Compound & Case & Theory & Hirshfeld charge on the Al atom [e] & Hirshfeld charge on each Cl atom [e] & Hirshfeld charge on the hexafluoroacetylacetonato ligand [e] \\
\hline
gaseous AlCl2(hfac) & name: dichloro(hexafluoroacetylacetonato)aluminium & ωB97X-D3(BJ) & 0.49 & -0.22 & -0.05 \\